Formula; Symmetry; Functional; Result
SnBi3Sb6; P1; r2SCAN+rVV10; formation energy 0.00 eV/atom
Ba2CuO3; C2/m, monoclinic; r2SCAN+U; "density 6.20 g/cm³; energy above competing phases 16 meV/atom"